Relaxed structures from a DFT study of N on O's site next to Sc on Hf's site in HfO2 (Pca21); at a 3-fold site of O

They can include metastable forms, forms that only their symmetry keeps from distorting, and reference structures, such as a clean host or a free molecule. Many lattices were held, and may come from another functional. Learned potentials proposed many of the starting structures, and made any amorphous part.

A supercell with the defect (31 Hf, 1 N, 63 O and 1 Sc atoms, charge +1, net moment 1 μB), relaxed in r2SCAN:
96
Lattice="10.4922 0 0 0 5.0301 10.1176 5.2461 -10.0602 0" pbc="T T T"
Hf 10.667 -8.889 0.025
Hf 8.047 -6.195 0.006
Hf 5.435 -3.873 0.011
Hf 2.799 -1.191 0.005
Hf 8.046 -1.157 0.02
O 11.883 -5.238 1.238
O 1.419 -0.154 1.224
O 9.26 0.261 1.247
O 6.649 -5.222 1.269
O 4.01 -4.833 1.26
O 9.282 -4.815 1.264
O 6.657 -0.202 1.304
O 4.028 0.189 1.284
O 11.258 -2.848 1.711
O 5.959 -7.874 1.793
O 8.593 -7.169 1.824
O 13.807 -7.18 1.84
O 5.957 -2.864 1.835
O 3.315 -2.168 1.841
O 11.203 -7.902 1.864
O 8.638 -2.156 1.854
Hf 10.42 -1.113 2.387
Hf 5.08 -6.2 2.528
Hf 10.33 -6.17 2.549
Hf 7.722 -3.853 2.527
Hf 12.942 -3.921 2.453
Hf 5.068 -1.174 2.528
Hf 2.467 1.211 2.521
Hf 7.705 1.165 2.552
O 1.255 -0.117 3.747
O 6.451 -5.2 3.799
O 11.788 -5.236 3.782
O 3.832 -4.791 3.799
O 9.069 -4.846 3.805
O 6.428 -0.19 3.828
O 9.114 -0.021 3.803
O 3.866 0.249 3.805
N 10.707 -2.354 4.17
O 7.173 -7.878 4.35
O 15.027 -7.224 4.313
O 7.243 -2.835 4.347
O 12.073 -2.668 4.291
O 4.457 -2.185 4.341
O 9.826 -7.144 4.381
O 7.211 2.113 4.398
Hf 8.027 -6.197 5.075
Hf 13.3 -6.197 5.052
Hf 5.422 -3.855 5.061
Hf 2.845 -1.059 5.077
Hf 7.914 -1.102 5.138
Hf 5.412 1.222 5.072
Hf 10.661 1.162 5.058
Sc 10.633 -4.136 5.242
O 6.632 -5.218 6.321
O 14.526 -4.835 6.307
O 11.87 -0.216 6.302
O 4.015 0.193 6.319
O 9.249 0.188 6.317
O 11.921 -5.31 6.38
O 9.217 -4.921 6.407
O 6.618 -0.175 6.355
O 3.317 -2.172 6.845
O 8.617 -2.211 6.776
O 5.972 -2.837 6.853
O 5.936 2.138 6.923
O 0.691 2.15 6.864
O 3.326 2.822 6.886
O 8.584 2.862 6.88
O 11.194 -2.925 6.972
Hf 15.565 -6.202 7.586
Hf 7.707 -3.878 7.592
Hf 12.931 -3.865 7.605
Hf 5.06 -1.174 7.607
Hf 10.325 -1.214 7.584
Hf 2.434 1.164 7.596
Hf 7.709 1.198 7.617
Hf 10.315 -6.239 7.651
O 6.473 -5.223 8.839
O 14.346 -4.843 8.847
O 11.715 -0.221 8.838
O 9.09 0.179 8.846
O 11.716 -5.239 8.897
O 9.087 -4.842 8.892
O 6.47 -0.198 8.859
O 3.844 0.19 8.851
O 12.432 -2.892 9.447
O 7.172 -2.849 9.381
O 4.538 -2.161 9.392
O 9.789 -2.172 9.409
O 1.926 2.155 9.378
O 7.183 2.162 9.436
O 9.792 2.873 9.41
O 4.548 2.856 9.45
Hf 5.426 -3.84 10.084
Hf 13.281 -1.189 10.11
Hf 10.658 1.162 10.082

A supercell with the defect (31 Hf, 1 N, 63 O and 1 Sc atoms, charge +1, net moment 1 μB), relaxed in HSE06:
96
Lattice="10.4922 0 0 0 5.0301 10.1176 5.2461 -10.0602 0" pbc="T T T"
Hf 10.663 -8.886 0.033
Hf 8.046 -6.2 0.013
Hf 5.435 -3.869 0.02
Hf 2.797 -1.196 0.014
Hf 8.045 -1.16 0.026
O 11.894 -5.229 1.239
O 1.425 -0.149 1.229
O 9.269 0.251 1.247
O 6.659 -5.212 1.273
O 4.019 -4.842 1.265
O 9.293 -4.826 1.269
O 6.667 -0.194 1.308
O 4.037 0.177 1.29
O 11.271 -2.838 1.7
O 5.968 -7.865 1.781
O 8.602 -7.182 1.812
O 13.815 -7.19 1.828
O 5.967 -2.854 1.824
O 3.326 -2.18 1.83
O 8.649 -2.167 1.841
O 11.211 -7.894 1.854
Hf 10.422 -1.114 2.391
Hf 5.081 -6.206 2.536
Hf 7.723 -3.85 2.534
Hf 12.947 -3.924 2.455
Hf 5.068 -1.178 2.537
Hf 2.465 1.213 2.53
Hf 10.33 -6.175 2.556
Hf 7.704 1.167 2.557
O 1.243 -0.107 3.75
O 6.44 -5.189 3.802
O 11.78 -5.228 3.783
O 9.059 -4.857 3.809
O 3.823 -4.804 3.8
O 6.418 -0.181 3.834
O 9.101 -0.034 3.804
O 3.855 0.24 3.81
N 10.723 -2.365 4.16
O 7.165 -7.865 4.336
O 15.018 -7.237 4.302
O 7.241 -2.823 4.334
O 12.07 -2.66 4.286
O 4.452 -2.194 4.332
O 9.817 -7.155 4.369
O 7.201 2.122 4.387
Hf 8.027 -6.2 5.083
Hf 13.298 -6.2 5.058
Hf 5.421 -3.852 5.068
Hf 2.849 -1.061 5.09
Hf 7.909 -1.101 5.146
Hf 5.411 1.227 5.079
Hf 10.662 1.166 5.066
Sc 10.636 -4.133 5.251
O 6.643 -5.206 6.324
O 14.537 -4.845 6.308
O 11.882 -0.202 6.306
O 4.026 0.181 6.323
O 9.259 0.177 6.319
O 11.93 -5.297 6.382
O 9.226 -4.93 6.412
O 6.628 -0.163 6.361
O 5.981 -2.824 6.839
O 3.326 -2.18 6.837
O 8.624 -2.221 6.764
O 5.944 2.15 6.912
O 0.699 2.163 6.851
O 3.334 2.81 6.873
O 8.591 2.853 6.868
O 11.204 -2.912 6.961
Hf 15.563 -6.204 7.592
Hf 7.708 -3.875 7.597
Hf 12.927 -3.859 7.613
Hf 5.061 -1.177 7.615
Hf 10.323 -1.218 7.59
Hf 2.433 1.169 7.604
Hf 7.709 1.204 7.626
Hf 10.313 -6.244 7.659
O 6.459 -5.211 8.842
O 14.332 -4.854 8.849
O 11.701 -0.209 8.842
O 11.702 -5.229 8.901
O 9.072 -4.854 8.898
O 6.456 -0.186 8.865
O 3.83 0.178 8.854
O 9.076 0.169 8.851
O 12.42 -2.883 9.437
O 7.161 -2.838 9.368
O 4.528 -2.173 9.38
O 9.778 -2.185 9.396
O 1.915 2.167 9.365
O 7.172 2.174 9.425
O 4.536 2.843 9.438
O 9.781 2.862 9.396
Hf 5.425 -3.837 10.089
Hf 13.28 -1.195 10.115
Hf 10.656 1.166 10.091

A supercell with the defect (31 Hf, 1 N, 63 O and 1 Sc atoms, charge +1, net moment 1 μB), relaxed in PBEsol:
96
Lattice="10.4922 0 0 0 5.0301 10.1176 5.2461 -10.0602 0" pbc="T T T"
Hf 10.667 -8.89 0.023
Hf 8.048 -6.196 0.005
Hf 5.438 -3.874 0.007
Hf 2.801 -1.191 0.003
Hf 8.048 -1.156 0.019
O 11.881 -5.24 1.24
O 1.418 -0.156 1.228
O 6.648 -5.225 1.274
O 4.01 -4.832 1.263
O 9.282 -4.814 1.268
O 6.654 -0.204 1.307
O 4.026 0.19 1.288
O 9.255 0.263 1.251
O 11.261 -2.851 1.713
O 5.959 -7.878 1.793
O 8.594 -7.167 1.823
O 13.807 -7.177 1.838
O 5.958 -2.867 1.832
O 3.316 -2.168 1.839
O 11.204 -7.903 1.861
O 8.638 -2.156 1.851
Hf 12.946 -3.927 2.448
Hf 10.419 -1.117 2.389
Hf 5.079 -6.201 2.526
Hf 10.33 -6.169 2.548
Hf 7.721 -3.854 2.524
Hf 5.067 -1.173 2.526
Hf 2.466 1.209 2.518
Hf 7.703 1.164 2.55
O 6.454 -5.204 3.804
O 11.79 -5.231 3.784
O 3.835 -4.789 3.801
O 9.069 -4.846 3.808
O 6.43 -0.192 3.831
O 1.26 -0.124 3.752
O 9.118 -0.019 3.809
O 3.871 0.254 3.807
N 10.711 -2.361 4.161
O 7.173 -7.883 4.348
O 15.027 -7.223 4.312
O 7.243 -2.836 4.346
O 12.062 -2.667 4.298
O 4.454 -2.184 4.338
O 9.827 -7.14 4.38
O 7.212 2.113 4.395
Hf 8.027 -6.196 5.073
Hf 13.3 -6.193 5.05
Hf 5.426 -3.855 5.059
Hf 2.849 -1.053 5.076
Hf 7.916 -1.101 5.138
Hf 5.415 1.223 5.07
Hf 10.662 1.16 5.055
Sc 10.629 -4.134 5.237
O 6.629 -5.219 6.326
O 14.524 -4.833 6.31
O 11.869 -0.216 6.308
O 4.015 0.196 6.323
O 9.248 0.189 6.322
O 11.918 -5.31 6.382
O 9.214 -4.917 6.41
O 6.616 -0.175 6.359
O 3.317 -2.169 6.843
O 8.612 -2.208 6.78
O 5.972 -2.839 6.851
O 0.69 2.149 6.861
O 5.936 2.137 6.921
O 3.326 2.825 6.884
O 8.582 2.865 6.877
O 11.19 -2.926 6.97
Hf 10.313 -6.237 7.647
Hf 15.563 -6.201 7.583
Hf 7.704 -3.879 7.591
Hf 12.927 -3.865 7.601
Hf 5.057 -1.175 7.605
Hf 10.323 -1.213 7.582
Hf 2.432 1.163 7.593
Hf 7.709 1.198 7.615
O 6.474 -5.227 8.844
O 11.716 -0.222 8.843
O 11.717 -5.241 8.9
O 9.088 -4.84 8.896
O 14.347 -4.841 8.851
O 6.471 -0.201 8.863
O 3.845 0.192 8.855
O 9.091 0.18 8.851
O 7.171 -2.852 9.381
O 12.431 -2.894 9.443
O 4.537 -2.161 9.39
O 9.789 -2.171 9.408
O 1.925 2.153 9.378
O 7.184 2.16 9.434
O 4.548 2.857 9.447
O 9.792 2.875 9.407
Hf 5.426 -3.844 10.083
Hf 13.282 -1.19 10.106
Hf 10.659 1.16 10.079

A supercell with the defect (31 Hf, 1 N, 63 O and 1 Sc atoms, charge +1, net moment 1 μB), relaxed in RPBE:
96
Lattice="10.4922 0 0 0 5.0301 10.1176 5.2461 -10.0602 0" pbc="T T T"
Hf 10.671 -8.893 0.013
Hf 8.05 -1.157 0.011
O 11.867 -5.255 1.232
O 1.41 -0.165 1.216
O 9.247 0.273 1.244
O 6.634 -5.238 1.262
O 3.997 -4.817 1.25
O 9.269 -4.799 1.257
O 6.644 -0.217 1.295
O 4.015 0.205 1.276
O 11.238 -2.868 1.73
O 5.944 -7.891 1.812
O 8.577 -7.145 1.848
O 11.188 -7.919 1.883
O 13.792 -7.161 1.859
O 5.941 -2.884 1.852
O 3.292 -2.146 1.866
O 8.618 -2.137 1.876
Hf 12.94 -3.922 2.443
Hf 10.415 -1.119 2.386
Hf 5.078 -6.196 2.518
Hf 10.332 -6.166 2.541
Hf 7.722 -3.856 2.516
Hf 5.067 -1.172 2.516
Hf 2.469 1.209 2.509
Hf 7.705 1.162 2.543
O 1.273 -0.131 3.74
O 6.468 -5.217 3.793
O 11.8 -5.236 3.778
O 3.843 -4.769 3.793
O 9.086 -4.828 3.8
O 6.445 -0.209 3.818
O 9.133 0.002 3.801
O 3.886 0.266 3.795
N 10.675 -2.333 4.197
O 15.046 -7.201 4.333
O 12.039 -2.67 4.323
O 9.848 -7.121 4.405
O 7.26 -2.857 4.367
O 4.466 -2.173 4.354
O 7.233 2.095 4.415
O 1.947 2.159 4.373
Hf 13.301 -6.192 5.043
Hf 10.661 1.16 5.047
Hf 8.028 -6.194 5.064
Hf 5.428 -3.856 5.05
Hf 2.844 -1.051 5.061
Hf 7.931 -1.108 5.122
Hf 5.419 1.218 5.061
Sc 10.621 -4.136 5.227
O 6.616 -5.236 6.315
O 14.509 -4.818 6.301
O 6.609 -0.197 6.341
O 11.856 -0.233 6.297
O 4.002 0.21 6.311
O 9.241 0.198 6.312
O 11.904 -5.324 6.37
O 9.202 -4.905 6.398
O 8.605 -2.198 6.794
O 5.956 -2.859 6.872
O 3.3 -2.157 6.854
O 0.674 2.129 6.886
O 5.921 2.114 6.943
O 3.31 2.844 6.908
O 8.569 2.88 6.897
O 11.172 -2.95 6.994
Hf 10.316 -6.236 7.638
Hf 15.565 -6.2 7.576
Hf 7.705 -3.88 7.585
Hf 12.93 -3.87 7.594
Hf 5.057 -1.174 7.594
Hf 10.329 -1.215 7.576
Hf 2.435 1.161 7.585
Hf 7.712 1.189 7.603
O 6.492 -5.243 8.835
O 14.364 -4.828 8.842
O 6.489 -0.218 8.848
O 11.736 -0.239 8.833
O 3.863 0.206 8.843
O 9.109 0.19 8.837
O 11.735 -5.258 8.888
O 9.106 -4.826 8.884
O 7.19 -2.868 9.401
O 9.807 -2.153 9.433
O 4.555 -2.143 9.408
O 1.946 2.133 9.401
O 9.811 2.892 9.429
O 12.452 -2.912 9.463
O 7.206 2.138 9.455
O 4.57 2.877 9.472
Hf 5.428 -3.846 10.076
Hf 8.05 -1.162 10.115
Hf 13.284 -1.187 10.1
Hf 5.44 1.153 10.113
Hf 10.661 1.157 10.07
Hf 2.802 3.843 10.112
